single Ru atom adsorbed on Ag(110)
functional: r2SCAN+rVV10
remark: the adatom is metastable, as it's lower once it enters or rearranges the surface
distance to the nearest Ag atom (at its lowest site): 2.66 Å
height above the clean surface's outermost atom (at its lowest site): 1.16 Å
Bader charge (at its lowest site): 0.12 e
magnitude of its Hirshfeld spin moment (at its lowest site): 2.61 μB

single Mo adatom on Ag(1 ML, pseudomorphic)/Ru(0001)
functional: r2SCAN+rVV10
remark: the added element's arrangement is assumed
distance to the nearest Ag atom (at the easiest hop's saddle): 2.78 Å
height above the clean surface's outermost atom (at the easiest hop's saddle): 2.32 Å
Bader charge (at the easiest hop's saddle): 0.40 e
magnitude of its Hirshfeld spin moment (at the easiest hop's saddle): 4.61 μB